Calculated properties

orthorhombic SrZnNBr in #63 by r²SCAN -> computed minimum direct energy gap 2.35 eV